Computed values

Compound & Method & Remark & E$_{seg}$ relative to the most stable bulk Ru site (negative = bound) [eV] \\
\hline
Sb transport along the (10$\bar{1}$1)/[1$\bar{2}$10] symmetric tilt grain boundary in hexagonal close-packed Ru & r2SCAN meta-GGA & this method missed its lab check & -0.31 \\